Simulation summary

Within ωB97X-D3(BJ), the transition state of the gas-phase silylation Pt(acac)2 + SiH2Cl2 → Pt(SiHCl2)(acac) + Hacac (singlet path, step 2 of 2; Hacac: acetylacetone (enol), acac: acetylacetonate) is found to have an imaginary frequency ν‡ (absolute value) of 70 cm⁻¹, a length of the extra platinum-hydrogen bond connecting the two reaction partners of 1.55 Å, a Mayer bond order for the additional inter-reactant Pt-H bond of 0.69 and a Hirshfeld group charge Q of the atoms originating from the first reactant of 0.04 e.
the transition state of the gas-phase protolysis AlH(CH3)Cl + HCl → AlHCl2 + CH4 (singlet path) was studied in ωB97X-D3(BJ), where its imaginary frequency ν‡ (absolute value) equals 786 cm⁻¹ and its Hirshfeld group charge Q of the atoms originating from the first reactant equals -0.07 e.
the transition state of the gas-phase ligand exchange Ti(N(CH3)2)3Cp + AlH3 → TiH(N(CH3)2)3 + AlH2Cp (step 1 of 2 on the singlet surface) was studied in ωB97X-D3(BJ), where its imaginary frequency ν‡ (absolute value) equals 98 cm⁻¹, its length of the extra titanium-aluminum bond connecting the two reaction partners equals 3.14 Å, its Mayer bond order for the additional inter-reactant Ti-Al bond equals 0.16 and its Hirshfeld group charge Q of the atoms originating from the first reactant equals 0.20 e.
the transition state of the gas-phase abstraction Al(C2H5)3 + Br → Al(C2H4)(C2H5)2 + HBr (doublet path) was studied in ωB97X-D3(BJ), where its imaginary frequency ν‡ (absolute value) equals 192 cm⁻¹, its length of the extra aluminum-bromine bond connecting the two reaction partners equals 2.98 Å, its Mayer bond order for the additional inter-reactant Al-Br bond equals 0.26, its Hirshfeld group charge Q of the atoms originating from the first reactant equals 0.10 e and its spin density summed over the first reactant's atoms equals 0.85.
the SnCl₄ + CH₃CH₂OH → Sn(CH₃CH₂O)Cl₃ + HCl protolysis transition state in the gas phase (on the singlet surface) was studied in ωB97X-D3(BJ), where its imaginary frequency ν‡ (absolute value) equals 386 cm⁻¹ and its Hirshfeld group charge Q of the atoms originating from the first reactant equals -0.07 e.
Within ωB97X-D3(BJ), the MoBr₄ + CH₃OH → Mo(CH₃O)Br₃ + HBr protolysis transition state in the gas phase (reaction in the triplet state) is found to have an imaginary frequency ν‡ (absolute value) of 708 cm⁻¹, a Hirshfeld group charge Q of the atoms originating from the first reactant of -0.06 e and a spin density summed over the first reactant's atoms of 1.95.
Within ωB97X-D3(BJ), the transition state of the gas-phase silylation Pt(CH3)2(cod) + SiH2Cl2 → Pt(SiHCl2)(CH3)(cod) + CH4 (singlet path, step 1 of 2; cod: 1,5-cyclooctadiene) is found to have an imaginary frequency ν‡ (absolute value) of 94 cm⁻¹, a length of the extra platinum-hydrogen bond connecting the two reaction partners of 1.82 Å, a Mayer bond order for the additional inter-reactant Pt-H bond of 0.21 and a Hirshfeld group charge Q of the atoms originating from the first reactant of 0.13 e.
Within ωB97X-D3(BJ), the transition state of the gas-phase oxidative addition Rh(Me-amd)(CO)2 + Si2H6 → Rh(Me-amd)(SiH3)2(CO)2 (singlet path; Me-amd: N,N'-dimethylacetamidinate) is found to have an imaginary frequency ν‡ (absolute value) of 199 cm⁻¹ and a Hirshfeld group charge Q of the atoms originating from the first reactant of 0.17 e.
the transition state of the gas-phase abstraction Rh(EtCp)(cod) + OH → Rh(cyclo[C(CHCH3)CHCHCHCH])(cod) + H2O (doublet path; cod: 1,5-cyclooctadiene) was studied in ωB97X-D3(BJ), where its imaginary frequency ν‡ (absolute value) equals 1610 cm⁻¹, its length of the extra rhodium-oxygen bond connecting the two reaction partners equals 2.47 Å, its Mayer bond order for the additional inter-reactant Rh-O bond equals 0.32, its Hirshfeld group charge Q of the atoms originating from the first reactant equals 0.23 e and its spin density summed over the first reactant's atoms equals 0.81.
transition state 3 in the aqueous-phase Si–Ge scission of the SiGe model cluster SiH(GeH₃)F-GeH₃ by HF (3 further explicit waters, etchant at 1 mol/L, associative path; at this point: H transfer) was studied in B3LYP-D4/C-PCM, where its imaginary frequency (absolute value) equals 500 cm⁻¹.
the transition state of the gas-phase ligand exchange Pt(CH3)3Cp + Al(CH3)3 → Pt(CH3)4 + Al(CH3)2Cp (on the singlet surface) was studied in ωB97X-D3(BJ), where its imaginary frequency ν‡ (absolute value) equals 111 cm⁻¹ and its Hirshfeld group charge Q of the atoms originating from the first reactant equals 0.25 e.
Within ωB97X-D3(BJ), the transition state of the gas-phase protolysis RuOF4 + H2O2 → RuO(OOH)F3 + HF (singlet path) is found to have an imaginary frequency ν‡ (absolute value) of 748 cm⁻¹ and a Hirshfeld group charge Q of the atoms originating from the first reactant of -0.09 e.
the Al(CH₃)₂I + HI → Al(CH₃)I₂ + CH₄ protolysis transition state in the gas phase (on the singlet surface) was studied in ωB97X-D3(BJ), where its imaginary frequency ν‡ (absolute value) equals 692 cm⁻¹, its length of the extra aluminum-hydrogen bond connecting the two reaction partners equals 1.93 Å, its Mayer bond order for the additional inter-reactant Al-H bond equals 0.13 and its Hirshfeld group charge Q of the atoms originating from the first reactant equals -0.08 e.
the transition state of the gas-phase protolysis Rh(EtCp)(chd) + HCOOH → Rh(HCOO)(chd) + EtCpH (singlet path; EtCpH: 1-ethylcyclopentadiene, chd: 1,3-cyclohexadiene) was studied in ωB97X-D3(BJ), where its imaginary frequency ν‡ (absolute value) equals 1475 cm⁻¹ and its Hirshfeld group charge Q of the atoms originating from the first reactant equals 0.14 e.
Within B3LYP-D4/C-PCM, the third transition state in the aqueous cleavage of the Si-O bond of Si(OH)3-OAl(OH)3⁻ (a cluster model of a silicate of Al) by OH⁻ (3 further explicit waters, etchant at 1 mol/L, associative path; at this point: Si-O breaks) (remark: continuum solvation is poor at so high a charge) is found to have an imaginary frequency (absolute value) of 167 cm⁻¹.
the activated complex of the gas-phase reaction in which Si₂Cl₆ silylates Co(CH₂CHCH₂)(CO)₃ to yield Co(SiCl₃)(CO)₃ and SiCl₃CH₂CHCH₂ (on the singlet surface) was studied in ωB97X-D3(BJ), where its imaginary frequency ν‡ (absolute value) equals 92 cm⁻¹, its length of the extra cobalt-silicon bond connecting the two reaction partners equals 2.95 Å, its Mayer bond order for the additional inter-reactant Co-Si bond equals 0.13 and its Hirshfeld group charge Q of the atoms originating from the first reactant equals 0.44 e.
the transition state of the gas-phase abstraction W(CH3)6 + O → W(CH2)(CH3)5 + OH (triplet path) was studied in ωB97X-V, where its imaginary frequency ν‡ (absolute value) equals 847 cm⁻¹, its Hirshfeld group charge Q of the atoms originating from the first reactant equals 0.12 e and its spin density summed over the first reactant's atoms equals 0.49.
Within ωB97X-D3(BJ), the activated complex of the gas-phase reaction in which Si₂H₆ silylates Mo(CH₂CHCH₂)₄ to yield Mo(CH₂CHCH₂)₃(SiH₃) and SiH₃CH₂CHCH₂ (on the singlet surface) is found to have an imaginary frequency ν‡ (absolute value) of 205 cm⁻¹, a length of the extra molybdenum-silicon bond connecting the two reaction partners of 2.72 Å, a Mayer bond order for the additional inter-reactant Mo-Si bond of 0.47, a C–Si bond length for the shorter additional bond between the two reactants of 2.53 Å, a C–Si Mayer bond order (shorter extra bond linking the reactants) of 0.19 and a C···Si separation in the longer of the additional bonds joining the reactants of 2.57 Å.
the transition state of the gas-phase oxidative addition Ir(Me-amd)(CO)2 + CH4 → IrH(Me-amd)(CH3)(CO)2 (singlet path; Me-amd: N,N'-dimethylacetamidinate) was studied in ωB97X-D3(BJ), where its imaginary frequency ν‡ (absolute value) equals 962 cm⁻¹ and its Hirshfeld group charge Q of the atoms originating from the first reactant equals -0.01 e.
Within ωB97X-D3(BJ), the TS for the homogeneous vapor-phase exchange of ligands that converts TaF₅ and SiCl(CH₃)₃ into TaClF₄ and SiF(CH₃)₃ (on the singlet surface) is found to have an imaginary frequency ν‡ (absolute value) of 189 cm⁻¹ and a Hirshfeld group charge Q of the atoms originating from the first reactant of -0.16 e.
Within ωB97X-D3(BJ), the transition state of the gas-phase oxygen transfer Rh(Me-amd)(CO)2 + N2O → RhO(Me-amd)(CO)2 + N2 (singlet path; Me-amd: N,N'-dimethylacetamidinate) is found to have an imaginary frequency ν‡ (absolute value) of 720 cm⁻¹, a length of the extra rhodium-nitrogen bond connecting the two reaction partners of 3.83 Å, a Mayer bond order for the additional inter-reactant Rh-N bond of 0.12 and a Hirshfeld group charge Q of the atoms originating from the first reactant of 0.23 e.